DFT results

At the transition-state theory on optB88-vdW//r²SCAN+rVV10 level, the reaction O-H* + HfCp(OMe)3 → O-Hf(C5H5)(OMe)2* + MeOH (HfCp(OMe)3 = (cyclopentadienyl)trimethoxohafnium) at a full inhibitor layer of bis(dimethylamino)dimethylsilane (bound by SiMe2(NMe2)2 + H* → SiC4H12N* + C2H7N; 2.1 per nm²) on amorphous SiO2 with 4.1 OH per nm² (1.45 nm² cell, gas at 10 Pa) (remark: not checked against measurements; one patch of a glass that a learned potential made; the slab has a lower form; with estimated vibrations) shows a log₁₀ of the net reaction rate per surface site (s⁻¹) at 150 °C, side reactions ignored of -2.9, a log₁₀ of the net reaction rate per surface site (s⁻¹) at 250 °C, side reactions ignored of -3.5 and a log₁₀ of the net reaction rate per surface site (s⁻¹) at 350 °C, side reactions ignored of -3.9. According to transition-state theory on r²SCAN+rVV10, the reaction [C11H19O2]* + HfCl4 → Cl* + [C11H19O2]HfCl3* at a full inhibitor layer of 2,2,6,6-tetramethyl-3,5-heptanedione (enol) (bound by Hthd → C11H19O2* + ½ H2; 1.3 per nm²) on bare (110) face of tungsten (10 Pa gas pressure, 1.48 nm² cell) (remark: not checked against measurements; from a constrained structure, not a true saddle; the product can fall back, so it assumes a further step that takes 1 s; the top may be a constrained point on the way into the layer; with estimated vibrations) has a log₁₀ of the net reaction rate per surface site (s⁻¹) at 150 °C, side reactions ignored of -16.1, a log₁₀ of the net reaction rate per surface site (s⁻¹) at 250 °C, side reactions ignored of -15.7 and a log₁₀ of the net reaction rate per surface site (s⁻¹) at 350 °C, side reactions ignored of -15.4. According to transition-state theory on optB88-vdW//r²SCAN+rVV10, the reaction [C6H4N3]* + Hf(NMe2)4 → NMe2* + [C6H4N3]Hf(NMe2)3* (Hf(NMe2)4 = tetrakis(dimethylamido)hafnium) at a full inhibitor layer of benzotriazole (bound by benzotriazole → C6H4N3* + ½ H2; 4.7 per nm²) on bare (111) face of copper (10 Pa gas pressure, 1.48 nm² cell) (remark: not checked against measurements; a structure isn't fully relaxed; from a constrained structure, not a true saddle; the final products' energy is unknown; with estimated vibrations) has a log₁₀ of the net reaction rate per surface site (s⁻¹) at 150 °C, side reactions ignored of -59.4, a log₁₀ of the net reaction rate per surface site (s⁻¹) at 250 °C, side reactions ignored of -49.1 and a log₁₀ of the net reaction rate per surface site (s⁻¹) at 350 °C, side reactions ignored of -42.0. According to transition-state theory on rev-vdW-DF2//r²SCAN+rVV10, the reaction O-[C3H9Si]* + Hf(MeCp)2Me2 → O-Hf(MeCp)2Me* + [C3H9Si]Me (Hf(MeCp)2Me2 = dimethylbis(methylcyclopentadienyl)hafnium) at a full inhibitor layer of (dimethylamino)trimethylsilane (bound by SiMe3(NMe2) + H* → SiC3H9* + C2H7N; 2.5 per nm²) on amorphous HfO₂ surface with an OH density of 6.7 nm⁻² (10 Pa gas pressure, 1.19 nm² cell) (remark: not checked against measurements; from a constrained structure, not a true saddle; one patch of a glass that a learned potential made; the final products' energy is unknown; with estimated vibrations) has a log₁₀ of the net reaction rate per surface site (s⁻¹) at 150 °C, side reactions ignored of -41.4, a log₁₀ of the net reaction rate per surface site (s⁻¹) at 250 °C, side reactions ignored of -34.1 and a log₁₀ of the net reaction rate per surface site (s⁻¹) at 350 °C, side reactions ignored of -29.1. According to transition-state theory on optB88-vdW//r²SCAN+rVV10, the reaction RuO4 → RuO3* + O* at a full inhibitor layer of trimethoxy(propyl)silane (bound by Si(nPr)(OMe)3 → SiC5H13O2* + CH3O*; 1.7 per nm²), less one molecule per cell, on TiN (100), bare (10 Pa gas pressure, 1.78 nm² cell) (remark: not checked against measurements; from a constrained structure, not a true saddle; its electronic state is in doubt; other bonds change too; with estimated vibrations) has a log₁₀ of the net reaction rate per surface site (s⁻¹) at 150 °C, side reactions ignored of 4.3, a log₁₀ of the net reaction rate per surface site (s⁻¹) at 250 °C, side reactions ignored of 4.3 and a log₁₀ of the net reaction rate per surface site (s⁻¹) at 350 °C, side reactions ignored of 4.2. According to transition-state theory on optB88-vdW//r²SCAN+rVV10, the reaction C4H10O3P* + H2O → BuPO3H2 + OH* at a full inhibitor layer of butylphosphonic acid (bound by BuPO3H2 + OH* → PC4H10O3* + H2O; 5.6 per nm²) on OH-covered Cu₂O(100) (5.6 bridging OH per nm²), a model for native Cu oxide (10 Pa gas pressure, 1.43 nm² cell) (remark: r2SCAN+rVV10 missed its lab check on layers' densities and losses; a higher saddle may lie on the way) has a log₁₀ of the net reaction rate per surface site (s⁻¹) at 150 °C, side reactions ignored of -13.8, a log₁₀ of the net reaction rate per surface site (s⁻¹) at 250 °C, side reactions ignored of -11.0, a log₁₀ of the net reaction rate per surface site (s⁻¹) at 350 °C, side reactions ignored of -9.1 and a log₁₀ of the net reaction rate per surface site (s⁻¹) at 450 °C, side reactions ignored of -7.7. According to transition-state theory on rev-vdW-DF2//r²SCAN+rVV10, the reaction HfCl4 → HfCl3* + Cl* at a full inhibitor layer of ethanol (bound by EtOH → C2H5O* + ½ H2; 5.9 per nm²), less one molecule per cell, on bare (110) face of molybdenum (10 Pa gas pressure, 1.54 nm² cell) (remark: not checked against measurements; from a constrained structure, not a true saddle; its electronic state is in doubt; the inhibitors move aside, over an unknown barrier; the product can fall back, so it assumes a further step that takes 1 s; the reference layer relaxed to a lower form; the top may be a constrained point on the way into the layer; with estimated vibrations) has a log₁₀ of the net reaction rate per surface site (s⁻¹) at 150 °C, side reactions ignored of -8.8, a log₁₀ of the net reaction rate per surface site (s⁻¹) at 250 °C, side reactions ignored of -9.7 and a log₁₀ of the net reaction rate per surface site (s⁻¹) at 350 °C, side reactions ignored of -10.3. At the transition-state theory on HSE06-D3(BJ)//r²SCAN+rVV10 level, the reaction O-[C4H11Si]* + MoCl5 → O-MoCl4* + [C4H11Si]Cl at a full inhibitor layer of butylsilane (bound by SiH3(nBu) + H* → SiC4H11* + H2; 2.7 per nm²) on amorphous Al₂O₃ surface with an OH density of 7.2 nm⁻² (10 Pa gas pressure, 1.11 nm² cell) (remark: not checked against measurements; an unconfirmed saddle; one patch of a glass that a learned potential made; the separated products may be too high; the slab has a lower form; with estimated vibrations) shows a log₁₀ of the net reaction rate per surface site (s⁻¹) at 250 °C, side reactions ignored of 3.7, a log₁₀ of the net reaction rate per surface site (s⁻¹) at 400 °C, side reactions ignored of 2.7 and a log₁₀ of the net reaction rate per surface site (s⁻¹) at 550 °C, side reactions ignored of 1.9. At the transition-state theory on r²SCAN+rVV10 level, the reaction N-H* + Ru(EtCp)(dmpd) → N-Ru(EtCp)* + Hdmpd (Ru(EtCp)(dmpd) = (2,4-dimethylpentadienyl)(ethylcyclopentadienyl)ruthenium) at a full inhibitor layer of acetic acid (bound by AcOH + NH2* → C2H3O2* + NH3; 4.3 per nm²) on amorphous Si3N4 with 4.3 NH2 and 4.3 NH per nm² (1.16 nm² cell, gas at 10 Pa) (remark: not checked against measurements; from a constrained structure, not a true saddle; its edge-sharing tetrahedra may be unusually reactive; one patch of a glass that a learned potential made; the slab has a lower form; with estimated vibrations) shows a log₁₀ of the net reaction rate per surface site (s⁻¹) at 150 °C, side reactions ignored of -24.9, a log₁₀ of the net reaction rate per surface site (s⁻¹) at 250 °C, side reactions ignored of -20.3 and a log₁₀ of the net reaction rate per surface site (s⁻¹) at 350 °C, side reactions ignored of -17.2. At the transition-state theory on r²SCAN+rVV10 level, the reaction MoO2Cl2 → MoO2Cl* + Cl* at a full inhibitor layer of trimethoxy(propyl)silane (bound by Si(nPr)(OMe)3 → SiC6H15O3* + ½ H2; 1.8 per nm²) on bare (111) face of platinum (10 Pa gas pressure, 1.67 nm² cell) (remark: not checked against measurements; from a constrained structure, not a true saddle; the product can fall back, so it assumes a further step that takes 1 s; the top may be a constrained point on the way into the layer; with estimated vibrations) shows a log₁₀ of the net reaction rate per surface site (s⁻¹) at 250 °C, side reactions ignored of 0.6, a log₁₀ of the net reaction rate per surface site (s⁻¹) at 400 °C, side reactions ignored of -2.4 and a log₁₀ of the net reaction rate per surface site (s⁻¹) at 550 °C, side reactions ignored of -4.3. According to transition-state theory on ωB97M-V//r²SCAN+rVV10, the reaction O-[C3H9Si]* + MoO2Cl2 → O-MoO2Cl* + [C3H9Si]Cl at a full inhibitor layer of (dimethylamino)trimethylsilane (bound by SiMe3(NMe2) + H* → SiC3H9* + C2H7N; 3.0 per nm²) on hydroxylated ZrO₂(-111) in the monoclinic phase, with 4.5 bridging OH/nm² (10 Pa gas pressure, 1.33 nm² cell) (remark: not checked against measurements; from a constrained structure, not a true saddle; the top may be a constrained point on the way into the layer; with estimated vibrations) has a log₁₀ of the net reaction rate per surface site (s⁻¹) at 250 °C, side reactions ignored of -8.3, a log₁₀ of the net reaction rate per surface site (s⁻¹) at 400 °C, side reactions ignored of -6.9 and a log₁₀ of the net reaction rate per surface site (s⁻¹) at 550 °C, side reactions ignored of -6.0. At the transition-state theory on optB88-vdW//r²SCAN+rVV10 level, the reaction MoCl5 → MoCl5* (in which the surface's Si-Si bond parts) on dimerized Si(100)-(2×1) surface saturated with one H atom per dimer atom (10 Pa gas pressure, 1.18 nm² cell) (remark: r2SCAN+rVV10 missed its lab check on sticking probabilities; a spin crossing wasn't calculated; a structure isn't fully relaxed; other bonds change too; the product can fall back, so it assumes a further step that takes 1 s; with estimated vibrations) shows a log₁₀ of the net reaction rate per surface site (s⁻¹) at 150 °C, side reactions ignored of -10.7, a log₁₀ of the net reaction rate per surface site (s⁻¹) at 250 °C, side reactions ignored of -11.2, a log₁₀ of the net reaction rate per surface site (s⁻¹) at 350 °C, side reactions ignored of -11.5 and a log₁₀ of the net reaction rate per surface site (s⁻¹) at 450 °C, side reactions ignored of -11.8. At the transition-state theory on r²SCAN+rVV10 level, the reaction Hf(OtBu)4 → Hf(OtBu)3* + OtBu* (Hf(OtBu)4 = tetrakis(tert-butoxo)hafnium) on amorphous WO3 with 4.1 OH per nm² (a model of tungsten's native oxide) (1.46 nm² cell, gas at 10 Pa) (remark: this method missed its lab check on sticking probabilities; a higher saddle may lie on the way; one patch of a glass that a learned potential made; the product can fall back, so it assumes a further step that takes 1 s; with estimated vibrations) shows a log₁₀ of the net reaction rate per surface site (s⁻¹) at 150 °C, side reactions ignored of -0.3, a log₁₀ of the net reaction rate per surface site (s⁻¹) at 250 °C, side reactions ignored of -3.7, a log₁₀ of the net reaction rate per surface site (s⁻¹) at 350 °C, side reactions ignored of -6.1 and a log₁₀ of the net reaction rate per surface site (s⁻¹) at 450 °C, side reactions ignored of -7.8.